Simulation summary

At the r²SCAN level, MnCo₃B₄ [Pm, no. 6] shows a bulk elastic modulus of 269 GPa.